Computed values

Q: What does r2SCAN+rVV10 give for Cs2Te (Pnma)?
A: The magnetic moment is 0.0 μ_B/atom.

Task: estimate the r2SCAN result for a (1 1 -3) slab of WSr3O6 (P21/c).
Answer: ionization energy 5.2 eV

Q: What does r2SCAN give for ZrSc7O4 (P1)?
A: The E_form is -2.1 eV/atom.

Task: estimate the r2SCAN+rVV10 result for ordered PbSb0.25P0.75 (P-3) (temperature: 300).
Answer: largest principal value of the r2SCAN BTE lattice thermal conductivity tensor at 300 K 1.28 W/m-K, isotopically pure average lattice thermal conductivity at 300 K (r2SCAN, BTE) 1.01 W/m-K, fractional four-phonon contribution to the inverse lifetime of heat-carrying phonons at 300 K from Boltzmann transport theory at the r2SCAN level 10.8 %, phonon mean-free-path at a normalised accumulated thermal conductivity of 0.5 at 300 K (Peierls–Boltzmann equation, r²SCAN) 67.1 nm, lattice thermal conductivity κ_a at 300 K from r2SCAN BTE calculations 1.28 W/m-K and lattice thermal conductivity along the b axis at 300 K (BTE, r2SCAN) 1.28 W/m-K

Task: estimate the PBEsol result for PdCa (Cmcm).
Answer: calculated density 5.40 g/cm³, energy above the convex hull of competing phases 8 meV/atom and N(E_F) 0.35 per eV per atom

Q: What does harmonic phonons (r2SCAN+U, with PBEsol+U's Born charges) give for Cu2ZnNiO4 (P4122)?
A: The r2SCAN+U frequency of the lowest zone-center optical mode (imaginary reported as negative) is 82 cm^-1, the highest Γ-point phonon frequency without LO-TO splitting (r2SCAN+U) is 578 cm^-1, the min ω_ph(q) over cell-doubling q (r2SCAN+U, < 0 if imaginary) is 48 cm^-1, the wavenumber of the largest imaginary mode at the r²SCAN+U level (written as negative, 0 if absent) is 0 cm^-1, the upper limit of the r²SCAN+U phonon spectrum is 584 cm^-1 and the r²SCAN+U mean phonon frequency ⟨ω⟩ is 305 cm^-1.

Q: What does r2SCAN give for NbMg6O8 (Cmmm)?
A: The bulk elastic modulus is 147 GPa.

Task: estimate the r2SCAN result for a (2 1 0) slab of Zn2Ge2AsP3 (C2).
Answer: E_surf 0.9 J/m^2

Task: estimate the r2SCANh, of the electrons alone, at long wavelengths result for T2-Al2MgC2.
Answer: double refraction 0.174 and optical index n 2.647

Q: What does HSE06 give for AlAgBaAs2 (Cccm)?
A: The computed band gap E_g is 0.8 eV.

Task: estimate the r2SCAN result for Gd2Ba6Te3O18 (P-3).
Answer: mean atomic volume 16 A^3/atom

Task: estimate the r2SCAN result for Ti4ZnN5 (I4/m).
Answer: minimum plasma frequency over polarization directions 3.93 eV, intermediate principal plasma energy normalized to the largest 0.62, solar absorptivity of a planar surface 46 %, daylight transmittance at a film thickness of 10 nm 67 %, localised surface plasmon Q factor (−ε_1/ε_2) for 633 nm light 0.44 and 633 nm reflectivity 44 %